First-principles data

CrNdSe3 (Pnma) by r2SCAN → mass density 6.53 g/cm3, signed distance to the hull of all other phases (positive above) 0 meV/atom
SnTe2 (P-3m1) by r2SCAN+rVV10 → net magnetization 0.0 μB/atom
Al5Ti (Cmmm) by r2SCAN → formation energy -0.2 eV atom⁻¹
ordered Mg0.5Hg0.25Cd0.25S (I-42m) by HSE06 with independent particles, at long wavelengths → zero-frequency IPA birefringence from the HSE06 band structure 0.002, zero-frequency refractive index n(0) from HSE06 bands in the IPA 2.17
LaMg2Bi2 (P-3m1) by G₀W₀@r2SCAN → G0W0 electron lifetime at 2 eV 1.3 fs, inelastic mean free path (IMFP) of 2 eV electrons from G₀W₀ 0.5 nm, inelastic mean free path (IMFP) of 5 eV electrons from G₀W₀ 0.7 nm, hot-hole lifetime at 2 eV (G0W0) 15.8 fs, G0W0 hole inelastic mean free path at 2 eV 6.9 nm
chalcopyrite CdSiAs2 (I-42d) by TASK → calculated TASK lowest direct band gap minus fundamental band gap 0.00 eV
MoRu6Al5 (Immm) by r2SCAN → formation energy -0.7 eV atom⁻¹
ordered Cu3Ta0.5Nb0.5Te4 (F-43m) by r2SCAN → net magnetization 0.0 μB/atom
Ta2BaO6 (Fm-3m) by HSE06 → calculated E_g^dir 3.43 eV; vs observed: Ta2BaO6 (tetragonal, P4/mbm): band gap 3.8 eV
ordered Ba0.5Sr1.5ScGaO5 (P1), temperature: 300 by Boltzmann equation in the hybrid HSE06 → average κ_L at 300 K (HSE06, BTE) 2.41 W/m-K, κ_L along the lowest-κ direction at 300 K (HSE06, BTE) 2.24 W/m-K, ratio of largest to smallest principal lattice thermal conductivity at 300 K from the phonon Boltzmann equation at the HSE06 level 1.13, mean relative phonon linewidth at 300 K (HSE06) 3.7 %, off-diagonal share of the lattice thermal conductivity at 300 K in an HSE06 BTE calculation 23.86 %
Sc4S3 (R-3m) by r2SCAN → cell volume per atom 19 A^3/atom
WErB4 (Cmmm) by r2SCAN → formation energy -0.7 eV atom⁻¹
antifluorite Be2Si by r2SCAN → formation energy 0.3 eV atom⁻¹
Zn2PtO4 (P4122) by r2SCAN → shear modulus of elasticity 59 GPa, Young's modulus 160 GPa
PbGeTe2 (R3m) by r2SCAN+rVV10 → formation energy -0.2 eV atom⁻¹
ordered Tl2SiTe2.5Se0.5 (P2_1), temperature: 600, bands: hse06, carriers: electrons, doping: 19 by strained cells' levels (r2SCAN, without spin-orbit coupling) → electron deformation potential 0.4 eV
Ge13Te10S3 (R3), temperature: 300, bands: hse06, carriers: holes, doping: 19 by strained cells' stresses (r2SCAN+rVV10) → P-wave modulus (AMSET input) 70 GPa
AuGdO3 (100) (Pbcm) by r2SCAN → valence band maximum below the vacuum level 5.5 eV
YCsP2Se6 (0001) (P312) by r2SCAN+rVV10 → E_surf 0.2 J m⁻²
Be2N3H3B2F4 (P3) by TASK → calculated TASK lowest direct band gap minus fundamental band gap 0.88 eV
NbHf5Ba5KO18 (Pmmm) by r2SCAN → formation energy -3.5 eV atom⁻¹
Co3GeSi5 (P3m1) by PBEsol → cell volume per atom 13 A^3/atom
Be5Se4S (R3m) by r2SCAN+rVV10 → net magnetization 0.0 μB/atom
Ta4LiC4 (I4/m) by PBEsol → bulk modulus 205 GPa